[LAK] rocksalt MgO, (110) slab, 18.0 Å thick: ionization potential = 5.0 eV [observed: MgO (Fm-3m): ionisation energy 6.7 eV (MIES)]